Simulation summary

| crystal | system | method | remark | result |
|---|---|---|---|---|
| clean RuAl(110) | Al atom (bonded to 3 C, and to 2 Ru and Al of the surface) of intact adsorbed AlMe3, adsorbed at a surface density of 1.00 × 10¹⁴ per cm² | PBEsol ΔSCF on r2SCAN+rVV10 geometries | not checked against measurements | core-level Al 2p3/2 binding-energy shift (relative to Al bonded to 3 C in gaseous AlMe3, after adding the adsorbate-free surface's work function) -1.80 eV |
| AlN(101̄0) with one NH₂ on each surface Al atom and one H on each surface N atom | Al atom (in AlClH2N; bonded to N and Cl, and to 2 N of the surface) of the adsorbed product of the step N-AlMeCl* + NH3 → N-AlCl(NH2)* + CH4 (earlier: AlMe2Cl monomer binds at N-H and loses Me as CH4), adsorbed at a surface density of 1.08 × 10¹⁴ per cm² | PBEsol ΔSCF on r2SCAN+rVV10 geometries | not checked against measurements; the product may have lower forms | Al 2p3/2 core-level shift (CLS) referenced to Al coordinated by 2 C and Cl in the free AlMe2Cl molecule -2.47 eV |
| surface-hydroxylated (0001) α-Al₂O₃ (areal density of bridging OH = 15.3 nm⁻²) | surface Al atom (bonded to 5 O; 1.4 Å below the adsorbate-free surface's top heavy atom) beside intact adsorbed MoOCl4, adsorbed at a surface density of 0.73 × 10¹⁴ per cm² | r2SCAN ΔSCF on r2SCAN+rVV10 geometries | its lab check passed, but had no case like this; a bond of the surface opens | XPS chemical shift of Al 2p3/2 from the substrate component 0.43 eV; Al 2p3/2 BE shift from the substrate line (initial-state part only) 0.32 eV; Al 2p3/2 core-level shift from the substrate line (final-state part only) 0.11 eV |
| clean NiAl(110) | surface Al atom (bonded to 6 Ni and 4 Al, and to B of the adsorbate; 0.1 Å above the adsorbate-free surface's top heavy atom) beside intact adsorbed BH3, adsorbed at a surface density of 1.08 × 10¹⁴ per cm² | r2SCAN ΔSCF on r2SCAN+rVV10 geometries | its lab check passed, but had no case like this | XPS chemical shift of Al 2p3/2 from the substrate component 0.20 eV; Al 2p3/2 BE shift from the substrate line (initial-state part only) 0.26 eV; Al 2p3/2 core-level shift from the substrate line (final-state part only) -0.06 eV |
| α-cristobalite SiO2(101) with 4.9 single silanols per nm² | Al atom (bonded to F and 2 C, and to O of the surface) of intact adsorbed AlMe2F, coverage 0.61 per nm² | HSE06 ΔSCF on r2SCAN+rVV10 geometries | not checked against measurements | core-level Al 2p3/2 binding-energy shift (relative to Al bonded to F and 2 C in gaseous AlMe2F) -1.18 eV |